cubic Fe7Pt (Im-3m, cubic) was studied in DFT (LDA), where its total magnetic moment per atom equals 2.1 μB per atom.

orthorhombic VWS4 (Amm2, orthorhombic) was studied in DFT (LDA), where its total magnetic moment per atom equals 0.0 μB per atom.

Within optB86b-vdW, rhombohedral PbCrF6 (R-3, rhombohedral) (on the lattice of PbMoF6) is found to have a total magnetic moment per atom of 0.2 μB per atom.

Within MS-B86bl, tetragonal CuMnAs (P4/nmm, tetragonal) (remark: not the ground state) is found to have a total magnetic moment per atom of 1.2 μB per atom.

Within DFT-r2SCAN, cubic IrNi7 (Fm-3m, cubic) is found to have a total magnetic moment per atom of 0.7 μB per atom.

Rb2MoI4Br2 (I4/mmm) was studied in AM05, where its total magnetic moment per atom equals 0.2 μB per atom.

Within WC, Sr2MnSnO6 (I4/m) (+2.4% biaxial strain in the (001) plane, other dimensions held) is found to have a total magnetic moment per atom of 0.3 μB per atom.

Within vdW-DF-cx+SOC, cubic MnFe7 (Fm-3m, cubic) is found to have a total magnetic moment per atom of 2.7 μB per atom.

orthorhombic Zr2Co2Ag (Immm, orthorhombic) (-0.75% biaxial strain in the (001) plane) was studied in TM, where its total magnetic moment per atom equals 0.1 μB per atom.

Within DFT-r2SCAN, cubic VFeCoGa (F-43m, cubic) (+0.8% biaxial strain in the (001) plane) (remark: doubtful) is found to have a total magnetic moment per atom of 0.3 μB per atom.

trigonal Ca2GdO3 (P-3m1, trigonal) was studied in DFT-r2SCAN (remark: not the ground state), where its total magnetic moment per atom equals 1.2 μB per atom.

PbVO2H (P4/mmm) was studied in r²SCAN+rVV10 (remark: not the ground state), where its total magnetic moment per atom equals 0.4 μB per atom.